First-principles data

Task: estimate the PET-MAD-S 1.6 (machine-learned potential) result for TiHfCN in P4/mmm.
Answer: lowest optical phonon frequency at Γ (imaginary shown as negative) 197.4 cm⁻¹